formula  symmetry  case  theory  remark  substitutional energy [eV]
intermetallic ScCo4Al8  Immm, no. 71  Pb_{Al} (next to 5 Al, 4 Co and 1 Sc), 1/16 substitution  HSE  -  1.84
ordered SrPd2P1.5Sb0.5  P-4m2, no. 115  Pb_{Sb}, 1/4 substitution  WC  doubtful: it includes the strain energy of another functional's geometry  0.69
zirconium tantalum carbide Zr3Ta4C7  C2/m, no. 12  Ti_{Zr} (site 1 of 2), 1/9 substitution  r²SCAN+SOC  doubtful: it includes the strain energy of another functional's geometry  0.29
intermetallic Mg3VRh4  R-3m, no. 166  Cu_{Rh} (next to 7 Mg, 6 Rh and 1 V), 1/16 substitution  SevenNet-l3i5 (machine-learned potential)  -  0.82
Mo5Si3  C2/c  Li substituting for Si (next to 8 Mo and 2 Si), 1 in 12  MACE-MPA-0 (machine-learned potential)  -  1.60
Al8As5Sb3  P1  Te substituting for Sb (site 3 of 3), 1 in 6  r²SCAN-L  doubtful: it includes the strain energy of another functional's geometry  0.59
V5CAs3  P63/mcm, no. 193  Mn_{V} (8-fold site), 1/20 substitution  GGA-PBEsol  -  0.71
WAlO4  Cmmm  La substituting for W, 1 in 4  PET-OMAD-S (machine-learned potential)  -  0.53
L12 Cu3Au  -  Hf_{Au}, 1/8 substitution  r²SCAN  -  0.20
intermetallic Ti3Sn  Pm-3m, no. 221  As_{Sn}, 1/8 substitution  r²SCAN  -  -0.76
chromium disulfide (CrS2)  R3m, no. 160  P_{S} (site 1 of 2), 1/32 substitution  r²SCAN+D3(BJ)  -  1.60
Y2ScAlO6  P21/c  Lu substituting for Y, 1 in 8  PET-OMat-S (machine-learned potential)  -  -0.10
ordered SnGe0.5Si1.5N4  Cm, no. 8  C_{N} (site 1 of 6), 1/16 substitution  r²SCAN+rVV10  doubtful: it includes the strain energy of another functional's geometry  3.43
MgIn2SnAs4  I-42m  Ga substituting for Mg, 1 in 4  r²SCAN  -  1.25
Y2CI2  R-3m, no. 166  Ge_{C}, 1/7 substitution  mBEEF  doubtful: it includes the strain energy of another functional's geometry  -0.51
ordered Sn0.4Ge0.6  C2/m, no. 12  P_{Ge} (site 2 of 3), 1/18 substitution  r²SCAN  -  0.57